low quartz (silica), nearest-neighbor F_O–H_i pair, total magnetic moment 1 μB for q = -1 and 0 μB for q = -2 by r2SCAN + one-dimensional multiphonon theory with HSE06 coupling (remark: it has rearranged away from the named sites; one charge is never the lowest (negative U); the pair isn't bound at some charges; one vibration describes it poorly; the repulsion is overstated; such values missed their lab check badly, and real capture can be far faster) -> direct multiphonon electron capture cross-section at 300 K, charge state -1 3.5e-20 cm²
a-InGaZnO4 (6.9 OH/nm²), C atom (in a molecule with no bond to the surface; bonded to O and Co; one of 2 alike) of intact adsorbed CoCp(CO)2, θ = 0.86 nm⁻² by PBEsol ΔSCF on r2SCAN+rVV10 geometries (remark: not checked against measurements; one small patch, and a learned potential made the glass; the surface is metastable, as it has a lower form; less sure, as electrons probably drifted into a level that the hole pulls down) -> core-level C 1s binding-energy shift (relative to C bonded to O and Co in gaseous CoCp(CO)2) -0.45 eV
amorphous HfO2 with a surface OH density of 6.7 nm⁻², band of the Hf-Cl stretch of Cl bonded to Hf (mixed with the antisymmetric Hf-O stretch of OH bonded to two Hf; 2 modes per cell) at the reacting site before the step O-HfCl3* + H2O → O-HfCl2(OH)* + HCl (earlier: HfCl4 binds at O-H and loses Cl as HCl), cell covering 1.2 square nanometres by DFT-PBEsol (remark: such values missed their lab check in r2SCAN+rVV10; one small patch, and a learned potential made the glass; less sure, as it couples to atoms that were held) -> harmonic band position averaged over modes with intensities as weights 369 cm-1
breaking of the In-As bond in a cluster model of InAs, InCl2(H2O)-AsH2, on reaction with H3PO4 in the aqueous phase, with 3 extra explicit water molecules and 1 M etchant, route where the new group first attaches to the metal by ωB97M-V/C-PCM//B3LYP-D4 (remark: this method missed its lab check; includes the metal's uptake of water; the metal may hold too few waters) -> Gibbs free energy of the product complex relative to the separated reactants at 25 °C -4.3 kJ/mol
4H-silicon carbide, Mn_Si center, 4H structure, k site of the Si sublattice, defect charge -1, 4 unpaired spins, 1E20 defects/cm3, scattering by free electrons and holes omitted by PBEsol (partly with r2SCAN force constants) + T-matrix and Boltzmann transport (remark: the same calculation in r2SCAN missed its lab check on dopants that give free carriers; the defect's scattering is probably a little low; leaves out scattering by the defect's spin or reorientation; rough, as its electronic state depends on the k-points; rough, as an atom is too loosely held to be harmonic; sensitive to a small gap between the defect's levels) -> mean inverse phonon lifetime at 2 THz from defect-induced force-constant changes alone 53 ns⁻¹, mean inverse phonon lifetime at 3 THz from defect-induced force-constant changes alone 46 ns⁻¹, mean inverse phonon lifetime at 4 THz from defect-induced force-constant changes alone 45 ns⁻¹, mean inverse phonon lifetime at 6 THz from defect-induced force-constant changes alone 150 ns⁻¹, mean inverse phonon lifetime at 8 THz from defect-induced force-constant changes alone 150 ns⁻¹, mean inverse phonon lifetime at 12 THz from defect-induced force-constant changes alone 110 ns⁻¹
NiSi2 in Fm-3m, randomly placed W atoms on Ni sites, 12.1 per 100 lattice sites, or 36% of the Ni sites by DFT-PBEsol (remark: many defects may have changed form on relaxing; a cell changed shape, which a film might not allow; not fully relaxed) -> mass per unit volume 6.35 g/cm^3, ΔV/V_0 vs. the defect-free crystal with equal site count (uncertainty ≥ 0.5 percentage points) 7.0 %
hexagonal vanadium aluminum carbide (V2AlC) in P6_3/mmc, vacancy-mediated indium diffusion, on the Al sublattice, in a pair with one Al vacancy by optB86b-vdW on r2SCAN geometries (remark: the same calculation in r2SCAN missed its lab check) -> activation energy of diffusion at a fixed vacancy concentration 0.58 eV
amorphous HfO2 on amorphous InGaZn4O7, O atom (bonded to 1 H at 1.00 Å, 2 Zn at 2.04 to 2.05 Å and 1 In at 2.14 Å; bonded to the added H; 2.2 Å into the amorphous InGaZn4O7 from the interface) at an O vacancy with added 2 H (charge +4; 2.0 Å into the amorphous InGaZn4O7 from the interface) in a stack by HSE06 ΔSCF (remark: atoms' shifts narrowly missed their lab check; one small model of the interface; includes a wider rearrangement of the stack; the passivant doesn't stay bonded at the defect) -> O 1s chemical shift from the average binding energy in the bulk-like region of the amorphous InGaZn4O7 in the absence of the defect 2.05 eV
β-silicon nitride, C_Si center, total magnetic moment 0 μB for q = -2 and 1 μB for q = -3 by DD-r2SCAN (remark: one charge is never the lowest (negative U)) -> ε(-2/-3) − E_v 5.80 eV, E_c − ε(-2/-3) 1.15 eV
Ag-substituted polar orthorhombic HfO2 with Ag on 6.25% of cation sites and 4.69% of the O sites vacant to compensate it, fully relaxed, single Hf30Ag2O61 SQS by DFT-r2SCAN (remark: not checked against measurements) -> a-axis length 5.240 Å, unit-cell dimension along the b axis 5.036 Å, c 5.095 Å
Ru(Me-amd)2(CO)2 adsorbed on Al-terminated RuAl(100) precovered with 13.6 H per nm², 1.61 nm² cell, Me-amd: N,N'-dimethylacetamidinate by rev-vdW-DF2 (remark: this method missed its lab check on clean surfaces) -> adsorption energy E_ads (negative = bound) -3.53 eV, change in adsorption energy relative to the clean surface (positive = weaker binding) -1.34 eV
HF/HCl-induced Si–N scission in Si(CH3)2(NH2)-NHSiH3 (a cluster mimicking SiCN) in aqueous medium, 3 extra explicit H2O, [preassociated etchant] = 1 M, associative mechanism by ωB97M-V/SMD//B3LYP-D4 (remark: this method missed its lab check) -> free energy of the pre-reaction complex with respect to the isolated reactants at 25 °C -46.5 kJ/mol, Gibbs free energy of the first transition state (Si-F bond formation and 3 H transfers) relative to the separated reactants at 25 °C -12.6 kJ/mol, free energy of intermediate 1 (adduct) at 25 °C with respect to the separated reactants -39.6 kJ/mol, G_rel of intermediate 2 (adduct, 25 °C, reference: reactants at infinite separation) -79.6 kJ/mol, Gibbs free energy of the product complex relative to the separated reactants at 25 °C -103.6 kJ/mol
amorphous indium zinc oxide with an atomic In:Zn ratio of 2:1, O atom (bonded to 4 In; 2.87 Å from the defect) at an O vacancy holding two H (charge +2; as one H on metal and a hydroxyl; the missing O was bonded to 1 In and 2 Zn; nearest metals Zn at 1.7 Å, In at 2.1 Å, Zn at 2.5 Å, In at 3.4 Å and In at 3.5 Å) by LAK on r2SCAN geometries (remark: such values missed their lab check; a learned potential made the glass) -> oxygen-17 quadrupolar coupling C_Q 1.45 MHz
ZrN(100) surface carrying 7.2 adsorbed hydrogen atoms per nm², with no adsorbates beforehand, removal of one surface atom as NH3(g), simulation cell with a 0.84 nm² cross-section parallel to the surface by RPBE//r2SCAN+rVV10 (remark: not checked against measurements; a rebuilt layer, which a real surface needn't reach; an upper bound) -> lowest-energy removal cost among the sites examined, any ligands taken off the surface 1.60 eV
a-In–Ga–Zn–O with cation ratio In:Ga:Zn = 2:3:1, O atom (bonded to 1 In, 1 Ga and 1 Zn; 2.83 Å from the defect) at an O vacancy holding one H (charge +1; as H on metal; the missing O was bonded to 2 In and 1 Ga; nearest metals Ga at 1.9 Å, In at 1.9 Å, In at 2.5 Å, Ga at 2.9 Å and Zn at 3.0 Å) by LAK on r2SCAN geometries (remark: such values missed their lab check; a learned potential made the glass) -> oxygen-17 quadrupolar coupling C_Q 5.45 MHz
trigonal divanadium nitride (V2N) in P-31m, vacancy-mediated silicon diffusion, substituting for V, as a complex with a vacant V site by DFT-r2SCAN -> Bader atomic charge of silicon in the transition-state configuration 0.36 e, magnetic moment of Si at the transition state 0 Bohr magnetons, relaxation volume ΔV_rel at the transition state -2.6 Å3, shortest Si-N interatomic distance at the saddle point 1.92 Å, shortest Si-V interatomic distance at the saddle point 2.36 Å
third transition state in the aqueous cleavage of the Si-N bond of Si(NH2)F2-NHSiH3 (a cluster model of silicon nitride) by OH⁻ with N(CH3)4⁺, 3 further explicit waters, etchant at 1 mol/L, its parts already together, associative path; at this point: Si-N breaks and H transfer by B3LYP-D4/C-PCM -> d(Si–N) for the bond to the leaving group 2.372 Å, modulus of the imaginary frequency ω_i 254 cm-1
gaseous TeH(NMe2), name: (dimethylamido)hydridotellurium by binary-encounter-Bethe (BEB) theory on Hartree-Fock orbitals with an ωB97M-V threshold (remark: this method missed its lab check) -> maximum total ionisation cross section by electron impact 13.1 Å²
interstitial C near the interface of SiO2 on the polar faces of 4H-SiC (model 3), 0.6 Å into the amorphous SiO2 from interface 2, the C face, (000-1), of 4H-SiC against SiO2, bonded to 1 C + 1 O at charge +2, bonded to 1 C + 1 H + 1 O + 1 Si at charge -2 by DFT-HSE06 (remark: one site in one model; the defect moves or rebonds away from this site; this method missed its lab check) -> isotropic 29Si hyperfine splitting constant of the atom bearing the most spin density, in the -1 charge state -1037.1 MHz
wurtzite AlN in P63mc, Be on Al's site next to Li on Al's site, in its lowest form at each charge by DFT-r2SCAN (remark: the pair may not be bound; not checked against measurements) -> Ω_rel for q = -2 with E_F at the valence-band maximum 0.0 Å3, relaxation volume in charge state -2 with the Fermi level at the conduction band minimum -13.5 Å3, biaxial strain coefficient of the formation energy ((001) plane, tensile strain positive) in charge state -2, Fermi energy at the valence-band maximum -216 meV/%, rate of change of the formation energy with uniaxial-stress tensile strain along [100], q = -2, Fermi energy at the valence band edge, lowest value over orientations -85 meV/%, max ∂E_form/∂ε for [100] uniaxial stress, tension positive, maximum taken over orientations, charge state q = -2, ε_F = VBM -71 meV/%
diamond cubic Si in Fd-3m, N on Si's site next to Sn on Si's site, net spin 0 μB at charge +1 and 1 μB at charge 0 by DFT-HSE06 (remark: such barriers missed their lab check, and real ones can be far lower) -> classical barrier for hole capture at charge state 0 (configuration-coordinate diagram) 0.13 eV
reaction Mo(N(CH3)2)4(g) + 12 HCOOH(g) → Mo(s) + 7 CO2(g) + 10 CO(g) + 12 H2(g) + 3 CH4(g) + 4 NH3(g) by RPBE//rev-vdW-DF2 (remark: this method missed its lab check, putting depositions too far uphill) -> reaction energy (electronic) 4.75 eV, ΔG_rxn (200 °C, each gas at 1 bar) -12.87 eV, ΔG_rxn (300 °C, each gas at 1 bar) -15.89 eV, ΔG_rxn (400 °C, each gas at 1 bar) -18.92 eV
w-AlN:Nd with Nd at 4.17% of cation sites, stress-free, single Al46Nd2N48 special quasirandom structure, collective polarization reversal through the hexagonal-BN-like intermediate by r2SCAN+rVV10 (remark: not checked against measurements) -> barrier height for polarization switching 253.0 meV per formula unit, total energy change on polarization reversal with the dopant configuration frozen 0.0 meV per formula unit, spontaneous polarization P_s (half the switched charge along c) 131.7 μC/cm2
bare Ge(100), with buckled dimers (p(2×2)), gain peak (mostly the antisymmetric N-C stretch of CH3 bonded to N; the higher in wavenumber of 2 such) in the infrared difference spectrum (after less before, reacting groups only, field normal to the surface, 20 cm-1 line width) of the step Hf(NMe2)4 → Hf(NMe2)3* + NMe2*, 1.3 nm² cell by r2SCAN+rVV10 (remark: the product may have lower forms) -> harmonic vibrational frequency 1163 cm-1